First-principles data

tetragonal Li$_{2}$CN$_{2}$(101) with a rhombohedral LiPb(11$\bar{2}$0) overlayer was studied in r²SCAN+rVV10 with HSE06 band edges (remark: this method failed a lab check: a barrier's change between two metals on one substrate), where its electron barrier equals 2.19 eV and its hole barrier equals 2.73 eV.
Within r²SCAN+rVV10 with HSE06 band edges, Fm-3m PaAs(100) on Amm2 BaTiO3(100) (remark: this method failed a lab check: a barrier's change between two metals on one substrate) is found to have an electron barrier of 0.323 eV and a hole barrier of 3.19 eV.
the Mg-terminated cubic perovskite-type KMgF$_{3}$(001)–In(101) interface was studied in r²SCAN+rVV10 with HSE06 band edges, where its electron barrier equals 4.26 eV.
Within r²SCAN+rVV10 with HSE06 band edges, I4/mmm TiAl3(101) on R-3c AlF3(11-20) (remark: this method failed a lab check: a barrier's change between two metals on one substrate) is found to have an electron barrier of 2.97 eV and a hole barrier of 7.77 eV.
Within r²SCAN+rVV10 with HSE06 band edges, cubic CdS(110) with a cubic BaMoO$_{3}$(110) overlayer (remark: this method failed a lab check: a barrier's change between two metals on one substrate) is found to have an electron barrier of -0.348 eV and a hole barrier of 2.46 eV.
Within r²SCAN+rVV10 with HSE06 band edges, rhombohedral B$_{6}$P(0001) with a fcc Au(111) overlayer, coincidence cell 3 (remark: this method failed a lab check: a barrier's change between two metals on one substrate) is found to have an electron barrier of 1.44 eV and a hole barrier of 1.76 eV.
Within r²SCAN+rVV10 with HSE06 band edges, tetragonal Ba$_{2}$SnO$_{4}$(001) with a cubic VN(100) overlayer (remark: this method failed a lab check: a barrier's change between two metals on one substrate) is found to have an electron barrier of 1.01 eV and a hole barrier of 3.41 eV.
Within r²SCAN+rVV10 with HSE06 band edges, Fm-3m Ni(100) on I-42d MgGeP2(001) (remark: this method failed a lab check: a barrier's change between two metals on one substrate) is found to have an electron barrier of 1.33 eV and a hole barrier of 0.752 eV.
Within r²SCAN+rVV10 with HSE06 band edges, monoclinic Ba$_{2}$ZnO$_{3}$(001) with a hexagonal TaB$_{2}$(10$\bar{1}$1) overlayer (remark: this method failed a lab check: a barrier's change between two metals on one substrate) is found to have an electron barrier of 1.67 eV and a hole barrier of 2.80 eV.
cubic MgRh$_{2}$O$_{4}$(100) with a fcc Pt(100) overlayer was studied in r²SCAN+rVV10 with HSE06 band edges (remark: this method failed a lab check: a barrier's change between two metals on one substrate), where its electron barrier equals 1.69 eV and its hole barrier equals 1.42 eV.
wurtzite-derived Mg$_{2}$PN$_{3}$(100) with a cubic Ir$_{3}$Ge$_{7}$(110) overlayer was studied in r²SCAN+rVV10 with HSE06 band edges (remark: this method failed a lab check: a barrier's change between two metals on one substrate), where its electron barrier equals 2.94 eV and its hole barrier equals 2.21 eV.
Within r²SCAN+rVV10 with HSE06 band edges, hexagonal GaN(11$\bar{2}$0) with a hexagonal Zr$_{5}$Si$_{3}$(10$\bar{1}$0) overlayer (remark: this method failed a lab check: a barrier's change between two metals on one substrate) is found to have an electron barrier of 1.07 eV and a hole barrier of 2.13 eV.
cubic IrP$_{3}$(100) with a fcc Al(100) overlayer was studied in r²SCAN+rVV10 with HSE06 band edges (remark: this method failed a lab check: a barrier's change between two metals on one substrate), where its electron barrier equals 1.28 eV and its hole barrier equals -0.580 eV.
Within r²SCAN+rVV10 with HSE06 band edges, the NbC(100)/1L-phosphorene contact (remark: this method failed a lab check: a barrier's change between two contacts, against spectra) is found to have an electron barrier of 0.180 eV and a hole barrier of 1.34 eV.
trigonal Si$_{3}$N$_{4}$(10$\bar{1}$0) with a bcc Mo(110) overlayer was studied in r²SCAN+rVV10 with HSE06 band edges (remark: this method failed a lab check: a barrier's change between two metals on one substrate), where its electron barrier equals 3.61 eV and its hole barrier equals 2.53 eV.
Within r²SCAN with HSE06 band edges, ZrGe on Si(111) is found to have an electron barrier of 0.245 eV and a hole barrier of 0.874 eV.
Within r²SCAN+rVV10 with HSE06 band edges, monoclinic As$_{2}$Se$_{3}$(010) with an orthorhombic AuSn$_{4}$(001) overlayer (remark: this method failed a lab check: a barrier's change between two metals on one substrate) is found to have an electron barrier of 0.859 eV and a hole barrier of 1.11 eV.
α-BiTaO$_{4}$(010) with a fcc Ag(111) overlayer was studied in r²SCAN+rVV10 with HSE06 band edges (remark: this method failed a lab check: a barrier's change between two metals on one substrate), where its electron barrier equals 1.82 eV and its hole barrier equals 2.40 eV.
Within r²SCAN+rVV10 with HSE06 band edges, P63/mmc Pt2Si3(0001) on P42/mnm MgF2(110) (remark: this method failed a lab check: a barrier's change between two metals on one substrate) is found to have an electron barrier of 2.54 eV and a hole barrier of 7.09 eV.
hexagonal CdSe(10$\bar{1}$0) with a hexagonal YB$_{2}$(11$\bar{2}$0) overlayer was studied in r²SCAN+rVV10 with HSE06 band edges (remark: this method failed a lab check: a barrier's change between two metals on one substrate), where its electron barrier equals 0.0157 eV and its hole barrier equals 1.44 eV.
Within r²SCAN+rVV10 with HSE06 band edges, I4/mmm In(101) on Pca21 Bi2MoO6(110) (remark: this method failed a lab check: a barrier's change between two metals on one substrate) is found to have an electron barrier of 0.109 eV and a hole barrier of 2.94 eV.
Within r²SCAN with HSE06 band edges, the InGaAs$_{2}$(110)–Na interface (remark: this method failed a lab check: a barrier's change between two contacts on one III–V crystal; this method failed a lab check: a barrier's change between two nitrides or other such compounds on Si or Ge) is found to have an electron barrier of -0.336 eV and a hole barrier of 0.855 eV.
Within r²SCAN+rVV10 with HSE06 band edges, cubic Cu$_{3}$NbSe$_{4}$(110) with a fcc Ag(110) overlayer, coincidence cell 2 (remark: this method failed a lab check: a barrier's change between two metals on one substrate) is found to have an electron barrier of 0.831 eV and a hole barrier of 1.32 eV.
Within r²SCAN+rVV10 with HSE06 band edges, orthorhombic ScAlN$_{2}$(110) [wurtzite (10-10)] with a cubic FeNi$_{3}$(110) overlayer (remark: this method failed a lab check: a barrier's change between two metals on one substrate) is found to have an electron barrier of 1.84 eV and a hole barrier of 2.37 eV.